Computed values

formula & case & theory & remark & reaction enthalpy at 298 K [eV] \\
\hline
reaction Ru(C2H5)Cp(CO)2(g) + 7 (CH3)2NNH2(g) → Ru(s) + 7 CH3NCH2(g) + 7 HCN(g) + 2 CO(g) + 12 H2(g) & - & CCSD(T) with measured sublimation enthalpies & - & 9.32 \\
reaction Rh(Me-amd)(CO)2(g) → Rh(s) + CH3NC(CH3)NCH2(g) + 2 CO(g) + 1/2 H2(g) & Me-amd: N,N'-dimethylacetamidinate & ωB97M-V with measured sublimation enthalpies & this method missed its lab check & 1.14 \\
the reaction 6 MoOCl3(g) → Mo(s) + 4 MoOCl4(g) + MoO2Cl2(g) & - & ωB97M-V with measured sublimation enthalpies & this method missed its lab check & 0.81 \\
reaction Ir(CH2CHCHCH2)Cp(g) + 25/2 H2(g) → Ir(s) + 9 CH4(g) & - & CCSD(T) with measured sublimation enthalpies & - & -9.68 \\